Calculated properties

MnFeSn (space group Pnma), -1.2% (001) biaxial strain by MACE-MPA-0 (machine-learned potential) → strain energy 3.084 meV atom⁻¹, average in-plane stress (tensile positive) -2.690 GPa
thortveitite-type In2Si2O7, uniaxial strain ∥ [001]: +1% by DFT-PBEsol → strain energy 0.484 meV atom⁻¹, tension-positive uniaxial stress 1.453 GPa
BeHg4Se5 (space group I-4), +0.8% (100) biaxial strain by DFT-PBEsol → strain energy 0.564 meV atom⁻¹, average in-plane stress (tensile positive) 0.462 GPa
Sr2Rh4NiP3 (space group P-4m2), +1% (100) biaxial strain by SevenNet-0 (machine-learned potential) → strain energy 1.228 meV atom⁻¹, average in-plane stress (tensile positive) 1.142 GPa
K2CdSiTe4 (space group I-42m), (110)-plane biaxial strain: +3%, cell clamped out of plane by DFT (r2SCAN) → strain energy 9.226 meV atom⁻¹, average in-plane stress (tensile positive) 1.366 GPa
La3Te4 (space group I-43d), -1% uniaxial strain along [110] by MACE-MPA-0 (machine-learned potential) → strain energy 0.490 meV atom⁻¹, tension-positive uniaxial stress -0.494 GPa
CrRh3 (space group Pm-3m), -1% (001) biaxial strain by DFT (r2SCAN) (remark: doubtful) → strain energy 3.460 meV atom⁻¹, average in-plane stress (tensile positive) -3.985 GPa
SnGeSeTe (space group R3m), +1% biaxial strain in the (10-10) plane by mBEEF → strain energy 0.828 meV atom⁻¹, average in-plane stress (tensile positive) 0.620 GPa